Computed values

Q: What does r²SCAN give for NiPt4Au (space group P4/mmm)?
A: The electric field gradient Vzz at Ni is 3.02 ×10²¹ V/m², the asymmetry parameter η of the Ni EFG tensor is 0.00, the magnitude of CQ(Ni) is 11.8 MHz and the highest ν_NQR(Ni) is 5.91 MHz.

Task: estimate the r2SCAN+rVV10 result for ordered Ba2AsBr0.5Cl0.5 (space group P2/m).
Answer: electric field gradient Vzz at Br -3.49 ×10²¹ V/m², asymmetry parameter η of the Br EFG tensor 0.10, magnitude of CQ(Br) 26.0 MHz, highest ν_NQR(Br) 13.0 MHz, electric field gradient Vzz at Cl -1.31 ×10²¹ V/m² and asymmetry parameter η of the Cl EFG tensor 0.11

Task: estimate the r²SCAN result for Zn2(BO3)Br (space group R-3c).
Answer: electric field gradient Vzz at Zn 4.11 ×10²¹ V/m², asymmetry parameter η of the Zn EFG tensor 0.00, magnitude of CQ(Zn) 12.1 MHz, highest ν_NQR(Zn) 3.64 MHz, electric field gradient Vzz at B 2.54 ×10²¹ V/m² and asymmetry parameter η of the B EFG tensor 0.00

Task: estimate the r²SCAN result for Hf4CN (space group I41md).
Answer: electric field gradient Vzz at C 0.65 ×10²¹ V/m², asymmetry parameter η of the C EFG tensor 0.49, electric field gradient Vzz at N 0.32 ×10²¹ V/m², asymmetry parameter η of the N EFG tensor 0.56, magnitude of CQ(N) 0.160 MHz and highest ν_NQR(N) 0.142 MHz

Task: estimate the r²SCAN result for NbRhP2 (space group Pnma).
Answer: electric field gradient Vzz at Nb -2.90 ×10²¹ V/m², asymmetry parameter η of the Nb EFG tensor 0.42, magnitude of CQ(Nb) 22.5 MHz, highest ν_NQR(Nb) 3.69 MHz, electric field gradient Vzz at Rh -3.90 ×10²¹ V/m² and asymmetry parameter η of the Rh EFG tensor 0.78

Task: estimate the r2SCAN+rVV10 result for Rb2Ba3Cu2Sb2S10 (space group C2/m).
Answer: electric field gradient Vzz at Rb -2.63 ×10²¹ V/m², asymmetry parameter η of the Rb EFG tensor 0.69, magnitude of CQ(Rb) 8.48 MHz, highest ν_NQR(Rb) 4.56 MHz, electric field gradient Vzz at Cu -2.48 ×10²¹ V/m² and asymmetry parameter η of the Cu EFG tensor 0.83

Q: What does r2SCAN+rVV10 give for Zr2BiSb (space group P63/mmc)?
A: The electric field gradient Vzz at Zr is -3.00 ×10²¹ V/m², the asymmetry parameter η of the Zr EFG tensor is 0.00, the magnitude of CQ(Zr) is 12.8 MHz, the highest ν_NQR(Zr) is 3.84 MHz, the electric field gradient Vzz at Bi is -6.70 ×10²¹ V/m² and the asymmetry parameter η of the Bi EFG tensor is 0.00.

Q: What does r²SCAN give for Sc6AgC4 (space group Cmcm)?
A: The electric field gradient Vzz at Ag is 11.3 ×10²¹ V/m² and the asymmetry parameter η of the Ag EFG tensor is 0.66.

Task: estimate the r²SCAN result for La3Rh4Zn4 (space group Immm).
Answer: electric field gradient Vzz at Zn -1.68 ×10²¹ V/m², asymmetry parameter η of the Zn EFG tensor 0.68, magnitude of CQ(Zn) 4.95 MHz and highest ν_NQR(Zn) 1.38 MHz

Task: estimate the r²SCAN result for Na2CoSe2 (space group Ibam).
Answer: electric field gradient Vzz at Na -0.56 ×10²¹ V/m², asymmetry parameter η of the Na EFG tensor 0.42, magnitude of CQ(Na) 1.40 MHz, highest ν_NQR(Na) 0.721 MHz, electric field gradient Vzz at Co 0.49 ×10²¹ V/m² and asymmetry parameter η of the Co EFG tensor 0.29

Task: estimate the r2SCAN+U result for Ba4CaCu2Fe4F28 (space group C2).
Answer: electric field gradient Vzz at Ca 1.90 ×10²¹ V/m², asymmetry parameter η of the Ca EFG tensor 0.78, magnitude of CQ(Ca) 1.87 MHz, highest ν_NQR(Ca) 0.375 MHz, electric field gradient Vzz at Cu -13.7 ×10²¹ V/m² and asymmetry parameter η of the Cu EFG tensor 0.42

Task: estimate the r²SCAN result for Zr2TiAgO (space group P4/mmm).
Answer: electric field gradient Vzz at Zr -0.68 ×10²¹ V/m², asymmetry parameter η of the Zr EFG tensor 0.73, magnitude of CQ(Zr) 2.89 MHz, highest ν_NQR(Zr) 0.800 MHz, electric field gradient Vzz at Ti -3.43 ×10²¹ V/m² and asymmetry parameter η of the Ti EFG tensor 0.00

Q: What does r2SCAN+U+rVV10 give for Tl2Fe2Br7 (space group Cm)?
A: The electric field gradient Vzz at Tl is -6.06 ×10²¹ V/m² and the asymmetry parameter η of the Tl EFG tensor is 0.54.

Task: estimate the r2SCAN+rVV10 result for Ba3Cu (space group Cmcm).
Answer: electric field gradient Vzz at Cu 3.74 ×10²¹ V/m², asymmetry parameter η of the Cu EFG tensor 0.87, magnitude of CQ(Cu) 19.9 MHz and highest ν_NQR(Cu) 11.1 MHz

Q: What does r²SCAN give for Zr2Rh3In (space group P-3m1)?
A: The electric field gradient Vzz at In is 0.13 ×10²¹ V/m², the asymmetry parameter η of the In EFG tensor is 0.00, the magnitude of CQ(In) is 2.37 MHz and the highest ν_NQR(In) is 0.394 MHz.

Q: What does r²SCAN give for Ba3Au2Zn (space group Pnma)?
A: The electric field gradient Vzz at Zn is 4.15 ×10²¹ V/m², the asymmetry parameter η of the Zn EFG tensor is 0.30, the magnitude of CQ(Zn) is 12.2 MHz and the highest ν_NQR(Zn) is 3.61 MHz.

Task: estimate the r2SCAN+rVV10 result for NbNiS2 (space group P21/c).
Answer: electric field gradient Vzz at Ni -2.89 ×10²¹ V/m², asymmetry parameter η of the Ni EFG tensor 0.75, magnitude of CQ(Ni) 11.3 MHz, highest ν_NQR(Ni) 6.18 MHz, electric field gradient Vzz at Nb 8.56 ×10²¹ V/m² and asymmetry parameter η of the Nb EFG tensor 0.71

Task: estimate the r²SCAN result for PtCu4Si (space group C2/m).
Answer: electric field gradient Vzz at Si -1.66 ×10²¹ V/m² and asymmetry parameter η of the Si EFG tensor 0.75

Task: estimate the r²SCAN result for HfPd8Sn2 (space group C2/m).
Answer: electric field gradient Vzz at Hf -6.06 ×10²¹ V/m², asymmetry parameter η of the Hf EFG tensor 0.38, magnitude of CQ(Hf) 494 MHz, highest ν_NQR(Hf) 104 MHz, electric field gradient Vzz at Sn 9.88 ×10²¹ V/m² and asymmetry parameter η of the Sn EFG tensor 0.84

Q: What does r²SCAN give for Y6MnSn2 (space group P-62m)?
A: The electric field gradient Vzz at Mn is 3.95 ×10²¹ V/m², the asymmetry parameter η of the Mn EFG tensor is 0.00, the magnitude of CQ(Mn) is 31.5 MHz, the highest ν_NQR(Mn) is 9.45 MHz, the electric field gradient Vzz at Sn is 4.77 ×10²¹ V/m² and the asymmetry parameter η of the Sn EFG tensor is 0.00.

Task: estimate the r²SCAN result for SrMg2RhGa (space group P4/mmm).
Answer: electric field gradient Vzz at Sr -0.91 ×10²¹ V/m², asymmetry parameter η of the Sr EFG tensor 0.00, magnitude of CQ(Sr) 6.73 MHz, highest ν_NQR(Sr) 1.12 MHz, electric field gradient Vzz at Mg -3.72 ×10²¹ V/m² and asymmetry parameter η of the Mg EFG tensor 0.29

Q: What does r²SCAN give for Fe3CoRh12 (space group P4/mmm)?
A: The electric field gradient Vzz at Co is 0.92 ×10²¹ V/m², the asymmetry parameter η of the Co EFG tensor is 0.00, the magnitude of CQ(Co) is 9.38 MHz and the highest ν_NQR(Co) is 2.01 MHz.

Task: estimate the r²SCAN result for ScRu2RhGa4 (space group R-3m).
Answer: electric field gradient Vzz at Sc -0.26 ×10²¹ V/m², asymmetry parameter η of the Sc EFG tensor 0.00, magnitude of CQ(Sc) 1.39 MHz, highest ν_NQR(Sc) 0.298 MHz, electric field gradient Vzz at Rh 0.27 ×10²¹ V/m² and asymmetry parameter η of the Rh EFG tensor 0.00

Task: estimate the r²SCAN result for NiAgAu (space group P4/nmm).
Answer: electric field gradient Vzz at Ni -2.99 ×10²¹ V/m², asymmetry parameter η of the Ni EFG tensor 0.00, magnitude of CQ(Ni) 11.7 MHz, highest ν_NQR(Ni) 5.85 MHz, electric field gradient Vzz at Ag -0.61 ×10²¹ V/m² and asymmetry parameter η of the Ag EFG tensor 0.00